AgBa7O2Sb2 [I4/mmm, no. 139] was studied in r²SCAN+rVV10 (remark: metallic, and in good metals electrons carry most of the heat), where its K/G equals 1.93, its speed of sound (longitudinal) equals 3.39 km s⁻¹, its transverse sound velocity equals 1.88 km s⁻¹, its Debye-averaged speed of sound equals 2.09 km s⁻¹, its ΘD equals 192 K and its minimum lattice thermal conductivity κ_min equals 0.38 W m⁻¹ K⁻¹. CdO4Se [Pmn21, no. 31] was studied in DFT (r2SCAN), where its K/G equals 2.34, its speed of sound (longitudinal) equals 4.18 km s⁻¹, its transverse sound velocity equals 2.18 km s⁻¹, its Debye-averaged speed of sound equals 2.44 km s⁻¹, its ΘD equals 305 K and its minimum lattice thermal conductivity κ_min equals 0.84 W m⁻¹ K⁻¹. Within r²SCAN+U, A-site-ordered perovskite CaCu3Mn4O12 is found to have a K/G of 1.67, a speed of sound (longitudinal) of 8.32 km s⁻¹, a transverse sound velocity of 4.80 km s⁻¹, a Debye-averaged speed of sound of 5.33 km s⁻¹, a ΘD of 754 K and a minimum lattice thermal conductivity κ_min of 2.3 W m⁻¹ K⁻¹. Within DFT (r2SCAN), HfN4TaY2 [P2/m, no. 10] (remark: metallic, and in good metals electrons carry most of the heat) is found to have a K/G of 1.47, a speed of sound (longitudinal) of 6.78 km s⁻¹, a transverse sound velocity of 4.05 km s⁻¹, a Debye-averaged speed of sound of 4.48 km s⁻¹, a ΘD of 575 K and a minimum lattice thermal conductivity κ_min of 1.5 W m⁻¹ K⁻¹. KLiS [P63/mmc, no. 194] was studied in DFT (r2SCAN), where its K/G equals 1.36, its speed of sound (longitudinal) equals 5.56 km s⁻¹, its transverse sound velocity equals 3.39 km s⁻¹, its Debye-averaged speed of sound equals 3.74 km s⁻¹, its ΘD equals 393 K and its minimum lattice thermal conductivity κ_min equals 0.86 W m⁻¹ K⁻¹. As4Mn [C2/m, no. 12] was studied in DFT (r2SCAN) (remark: metallic, and in good metals electrons carry most of the heat), where its K/G equals 1.41, its speed of sound (longitudinal) equals 3.76 km s⁻¹, its transverse sound velocity equals 2.27 km s⁻¹, its Debye-averaged speed of sound equals 2.51 km s⁻¹, its ΘD equals 270 K and its minimum lattice thermal conductivity κ_min equals 0.60 W m⁻¹ K⁻¹. Within r²SCAN+rVV10, Cu2MnTe4Zn [I-42m, no. 121] (remark: metallic, and in good metals electrons carry most of the heat) is found to have a K/G of 5.43, a speed of sound (longitudinal) of 3.35 km s⁻¹, a transverse sound velocity of 1.29 km s⁻¹, a Debye-averaged speed of sound of 1.46 km s⁻¹, a ΘD of 145 K and a minimum lattice thermal conductivity κ_min of 0.37 W m⁻¹ K⁻¹. CuScTiZn [F-43m, no. 216] was studied in DFT (r2SCAN) (remark: metallic, and in good metals electrons carry most of the heat), where its K/G equals 2.54, its speed of sound (longitudinal) equals 5.27 km s⁻¹, its transverse sound velocity equals 2.68 km s⁻¹, its Debye-averaged speed of sound equals 3.00 km s⁻¹, its ΘD equals 352 K and its minimum lattice thermal conductivity κ_min equals 0.92 W m⁻¹ K⁻¹. Within DFT (r2SCAN), LaO3Rh [Pnma, no. 62] is found to have a K/G of 3.01, a speed of sound (longitudinal) of 5.99 km s⁻¹, a transverse sound velocity of 2.87 km s⁻¹, a Debye-averaged speed of sound of 3.23 km s⁻¹, a ΘD of 414 K and a minimum lattice thermal conductivity κ_min of 1.2 W m⁻¹ K⁻¹. Within DFT (r2SCAN), Ag2InSnSr [Imm2, no. 44] (remark: metallic, and in good metals electrons carry most of the heat) is found to have a K/G of 3.26, a speed of sound (longitudinal) of 3.30 km s⁻¹, a transverse sound velocity of 1.54 km s⁻¹, a Debye-averaged speed of sound of 1.73 km s⁻¹, a ΘD of 175 K and a minimum lattice thermal conductivity κ_min of 0.41 W m⁻¹ K⁻¹. Au4BiInSb2 [I4/mmm, no. 139] was studied in DFT (r2SCAN) (remark: metallic, and in good metals electrons carry most of the heat), where its K/G equals 4.05, its speed of sound (longitudinal) equals 3.07 km s⁻¹, its transverse sound velocity equals 1.32 km s⁻¹, its Debye-averaged speed of sound equals 1.49 km s⁻¹, its ΘD equals 155 K and its minimum lattice thermal conductivity κ_min equals 0.39 W m⁻¹ K⁻¹. Ag2COSc6 [Fm-3m, no. 225] was studied in DFT (r2SCAN) (remark: metallic, and in good metals electrons carry most of the heat), where its K/G equals 1.87, its speed of sound (longitudinal) equals 6.07 km s⁻¹, its transverse sound velocity equals 3.39 km s⁻¹, its Debye-averaged speed of sound equals 3.78 km s⁻¹, its ΘD equals 432 K and its minimum lattice thermal conductivity κ_min equals 1.1 W m⁻¹ K⁻¹. BIn2Ir2 [Immm, no. 71] was studied in DFT (r2SCAN) (remark: metallic, and in good metals electrons carry most of the heat), where its K/G equals 2.38, its speed of sound (longitudinal) equals 4.44 km s⁻¹, its transverse sound velocity equals 2.30 km s⁻¹, its Debye-averaged speed of sound equals 2.58 km s⁻¹, its ΘD equals 305 K and its minimum lattice thermal conductivity κ_min equals 0.79 W m⁻¹ K⁻¹. IrNSbSr2 [P4/mmm, no. 123] was studied in r²SCAN+rVV10 (remark: metallic, and in good metals electrons carry most of the heat), where its K/G equals 2.30, its speed of sound (longitudinal) equals 4.05 km s⁻¹, its transverse sound velocity equals 2.12 km s⁻¹, its Debye-averaged speed of sound equals 2.38 km s⁻¹, its ΘD equals 245 K and its minimum lattice thermal conductivity κ_min equals 0.55 W m⁻¹ K⁻¹. YSc2AlS6 [R3] was studied in DFT (r2SCAN), where its K/G equals 2.34, its speed of sound (longitudinal) equals 6.64 km s⁻¹, its transverse sound velocity equals 3.46 km s⁻¹, its Debye-averaged speed of sound equals 3.88 km s⁻¹, its ΘD equals 417 K and its minimum lattice thermal conductivity κ_min equals 0.99 W m⁻¹ K⁻¹. Within r²SCAN+rVV10, Ga2Se3 [I41md, no. 109] is found to have a K/G of 1.64, a speed of sound (longitudinal) of 3.40 km s⁻¹, a transverse sound velocity of 1.97 km s⁻¹, a Debye-averaged speed of sound of 2.19 km s⁻¹, a ΘD of 216 K and a minimum lattice thermal conductivity κ_min of 0.45 W m⁻¹ K⁻¹. GaPtRhSc [I-4m2, no. 119] was studied in DFT (r2SCAN) (remark: metallic, and in good metals electrons carry most of the heat), where its K/G equals 2.41, its speed of sound (longitudinal) equals 4.98 km s⁻¹, its transverse sound velocity equals 2.57 km s⁻¹, its Debye-averaged speed of sound equals 2.88 km s⁻¹, its ΘD equals 345 K and its minimum lattice thermal conductivity κ_min equals 0.91 W m⁻¹ K⁻¹. Within DFT (r2SCAN), Sc5In4Ga [P4/mmm] (remark: metallic, and in good metals electrons carry most of the heat) is found to have a K/G of 1.78, a speed of sound (longitudinal) of 4.72 km s⁻¹, a transverse sound velocity of 2.67 km s⁻¹, a Debye-averaged speed of sound of 2.97 km s⁻¹, a ΘD of 318 K and a minimum lattice thermal conductivity κ_min of 0.72 W m⁻¹ K⁻¹. AlHf2Sn [P21/m, no. 11] was studied in DFT (r2SCAN) (remark: metallic, and in good metals electrons carry most of the heat), where its K/G equals 2.42, its speed of sound (longitudinal) equals 4.19 km s⁻¹, its transverse sound velocity equals 2.16 km s⁻¹, its Debye-averaged speed of sound equals 2.42 km s⁻¹, its ΘD equals 262 K and its minimum lattice thermal conductivity κ_min equals 0.63 W m⁻¹ K⁻¹. Within DFT (r2SCAN), Co3GeZn2 [C2/m, no. 12] (remark: metallic, and in good metals electrons carry most of the heat) is found to have a K/G of 1.78, a speed of sound (longitudinal) of 5.47 km s⁻¹, a transverse sound velocity of 3.10 km s⁻¹, a Debye-averaged speed of sound of 3.45 km s⁻¹, a ΘD of 453 K and a minimum lattice thermal conductivity κ_min of 1.3 W m⁻¹ K⁻¹. Within DFT (r2SCAN), NbRh5Ti6 [Immm, no. 71] (remark: metallic, and in good metals electrons carry most of the heat) is found to have a K/G of 2.83, a speed of sound (longitudinal) of 5.90 km s⁻¹, a transverse sound velocity of 2.89 km s⁻¹, a Debye-averaged speed of sound of 3.25 km s⁻¹, a ΘD of 392 K and a minimum lattice thermal conductivity κ_min of 1.1 W m⁻¹ K⁻¹. Within r²SCAN+rVV10, Ca3La3YS8 [R-3m] (remark: metallic, and in good metals electrons carry most of the heat) is found to have a K/G of 1.68, a speed of sound (longitudinal) of 5.43 km s⁻¹, a transverse sound velocity of 3.13 km s⁻¹, a Debye-averaged speed of sound of 3.47 km s⁻¹, a ΘD of 352 K and a minimum lattice thermal conductivity κ_min of 0.75 W m⁻¹ K⁻¹. Si23Zn [Pm-3n, no. 223] was studied in DFT (r2SCAN), where its K/G equals 1.61, its speed of sound (longitudinal) equals 8.21 km s⁻¹, its transverse sound velocity equals 4.78 km s⁻¹, its Debye-averaged speed of sound equals 5.31 km s⁻¹, its ΘD equals 563 K and its minimum lattice thermal conductivity κ_min equals 1.3 W m⁻¹ K⁻¹. In2S3Si [P-1, no. 2] was studied in r²SCAN+rVV10, where its K/G equals 1.82, its speed of sound (longitudinal) equals 2.84 km s⁻¹, its transverse sound velocity equals 1.60 km s⁻¹, its Debye-averaged speed of sound equals 1.78 km s⁻¹, its ΘD equals 181 K and its minimum lattice thermal conductivity κ_min equals 0.39 W m⁻¹ K⁻¹.